With PET-OMat-S (machine-learned potential), we obtain for CoNi3Cu3 in Cm a volume of 11.2 Å³ per atom.